Computed values

* HfPt3S3Te3Se2, nanosheet: DFT (PBEsol) alloy formation energy referenced to the corresponding HfPt3S3Se5 and HfPt3S3Te5 sheets -3.864 meV per atom